{"formula": "KInTe2 (potassium indium telluride)", "sg": "I4/mcm, no. 140", "xc": "B3PW91", "calculated bandgap energy [eV]": 2.2}
{"formula": "Mg2MoInO6 (magnesium molybdenum indium oxide)", "sg": "R3, no. 146", "case": "Li atom occupying a Mg lattice site (site 1 of 2), site fraction 1/8", "xc": "r²SCAN", "net μ_spin per cell [μ_B]": 3, "maximum atom-resolved spin moment [μ_B]": 0.522}
{"formula": "ferroelectric LiTaO3", "sg": "R3c, no. 161", "case": "Co atom occupying a Li lattice site, site fraction 1/8", "xc": "r2SCAN+rVV10", "net μ_spin per cell [μ_B]": 2, "maximum atom-resolved spin moment [μ_B]": 2.012}
{"formula": "intermetallic NiCu2Zn3(110)", "sg": "P4/mmm, no. 123", "case": "film 7.5 angstroms in thickness", "xc": "DFT-LDA", "remark": "doubtful", "density of states N(E) averaged over approximately E_F ± 0.2 eV [states/eV per atom]": 0.438}